Computed values

[HISS] N dangling bond backed by two Si and one Ga, with the N replaced by O, near the Si₃N₄/polar GaN interfaces, 1.3 Å into amorphous Si₃N₄ from interface 1 (Ga face, (0001), of GaN) (remark: one site in one model; not checked against measurements): passivation energy relative to molecular O₂ and N₂, E_F at GaN mid-gap, negative when exothermic = -3.55 eV
[HSE] N dangling bond backed by three Ga, with the N replaced by O, near the Al₂SiO₅/GaN(0001) interface, N-face GaN(0001̄)/Al₂SiO₅, interface no. 2, 1.3 Å on the GaN side (remark: one site in one model; not checked against measurements): passivation energy relative to molecular O₂ and N₂, E_F at GaN mid-gap, negative when exothermic = -4.17 eV